Calculated properties

At the HSE06 hybrid DFT level, the (001) surface of CsHg2GaTe4 (I222) (9.4 Å film) shows an ionization energy of 5.81 eV.